Simulation summary

With HSE06 ΔSCF on r²SCAN+rVV10 geometries, we obtain for a surface Al atom (bonded to 3 O, and to Cl of the adsorbate; 0.2 Å above the adsorbate-free surface's top heavy atom; one of 3 alike) beside reacted SiHCl3 (split into Cl2HSi (on Al and O) and Cl (on Al)) on bare α-Al2O3(0001) (coverage 0.73 per nm²) (remark: its lab check passed, but had no case like this; its calibration, in a metal, may not carry over; other products may be lower) a core-level Al 2p3/2 binding energy (from the vacuum level of the adsorbate-free surface, calibrated to one measured line) of 78.90 eV.

With r²SCAN-D4//ωB97X-D3(BJ), we obtain for the gas-phase ion-pair formation e⁻ + MnCpF → MnCp⁺ + F⁻ + e⁻ (remark: not checked against measurements) a thermochemical threshold energy at 0 K of 8.97 eV.

Calculations on thermal ALD of Ni2Si on Ni-terminated δ-Ni2Si(100) (axes b < a < c) from Ni(dmap)2, then SiH3CH3 (doses: 10 Pa for 2 s then 100 Pa for 10 s, with 5 s purges, dmap: 1-dimethylamino-2-propoxide) with a mean-field microkinetic model on r²SCAN+rVV10//rev-vdW-DF2 (worse than guessing on published processes) (remark: this model missed its lab check; growth from the precursor alone may be false; the model has no sink for the precursor's carbon, so any that stays limits growth; saturation is unsure, as dense layers rebuild the surface; no growth of Ni2Si, with solid SiO2 favoured; that may be false, as this functional puts deposition too far uphill; not yet steady) yield a net Ni growth per cycle (100 °C) of 0.00 atoms/nm² and a net Si growth per cycle (100 °C) of 0.0073 atoms/nm².

With r²SCAN molecular dynamics, we obtain for one impact of a neutral 14 eV Ar atom on graphite(0001) surface (polar angle of incidence 60°, impact parameters of 1.79 Å and 1.37 Å with respect to two first-layer C atoms, surface temperature 0 K, depth counted downward from the top host atom) (remark: one trajectory, not a mean) a kinetic energy of the slab (at 51.3 fs) of 1.59 eV, a kinetic energy of the slab (at 70.5 fs) of 1.97 eV, a kinetic energy of the slab (at 89.7 fs) of 1.87 eV, a kinetic energy of the slab (at 118.4 fs) of 1.66 eV, a kinetic energy of the slab (at 137.6 fs) of 1.96 eV and a kinetic energy of the slab (at 179 fs) of 2.56 eV.

With ωB97M-V//r²SCAN+rVV10, we obtain for the etch reaction TiO2(s) + 4 Hacac(g) → Ti(acac)4(g) + 2 H2O(g) of bulk TiO2 (I41/amd) (remark: only r2SCAN+rVV10 has a lab check's verdict) an overall reaction energy per atom removed of 0.73 eV.

Calculations on Zr(Si) in beta-Si3N4 (overall spin moment 0 μB when the defect charge is 0, 1 μB when it is -1) with r²SCAN + one-dimensional multiphonon theory with HSE06 coupling (remark: such values missed their lab check badly, and real capture can be far faster) yield a direct multiphonon capture cross-section at 300 K (electron capture at charge 0) of 1.1e-14 cm².

With CCSD(T)//ωB97X-D3(BJ), we obtain for dissociative electron ionisation of an isolated SO2H2 molecule giving neutral HSO2, H⁺ and 2 outgoing electrons (remark: not checked against measurements) a thermochemical threshold energy at 0 K of 16.61 eV.

With PBEsol, we obtain for the Al adatom on Al/Lu-terminated C15 Al2Lu(110) (ideal cut, lowest-energy termination) (remark: not checked against measurements; this ideal face wouldn't be stable in equilibrium) an effective formation energy (against the bulk, stoichiometric crystal at 300 °C) of -0.01 eV.

Calculations on gaseous Sn(O)Me (name: methyloxotin) with r²SCAN-D4//ωB97X-D3(BJ) (remark: not checked against measurements) yield a vertical ionization energy of 8.87 eV, an adiabatic ionization energy (the cation is rearranged) of 5.59 eV, a vertical electron affinity of 2.01 eV, an adiabatic electron affinity of 2.10 eV and an anion vertical detachment energy of 2.07 eV.

With HSE06 on r²SCAN geometries, we obtain for an O atom (bonded to 1 In and 2 Ga; 3.20 Å from the defect) at interstitial H (charge -1; as a hydroxyl; nearest metals In at 2.4 Å, In at 2.7 Å, In at 2.7 Å, In at 2.8 Å and In at 3.0 Å) in amorphous In-Ga oxide (In:Ga = 1:2) (remark: such values missed their lab check; a learned potential made the glass; it may ionize in a larger cell; metals trap two of the electrons, and in HSE06 such forms are almost never as stable as charge +1; includes a lasting rearrangement of the glass) a quadrupole coupling C_Q of ¹⁷O of 4.81 MHz.

Calculations on C(Ga) in zinc blende GaAs (#216) (defect charge of +1) with HSE06 (partly with r²SCAN force constants) + T-matrix (remark: not checked against measurements; the defect's scattering is probably a little low; a weak resonance can come from the cell's size) yield a resonant phonon-scattering frequency of 3.7 THz.

With ωB97M-V//ωB97X-D3(BJ), we obtain for the gas-phase dissociation InMe(NEtMe)⁻ → InMe⁻ + NEtMe (remark: not checked against measurements) a dissociation energy at 0 K of 2.52 eV.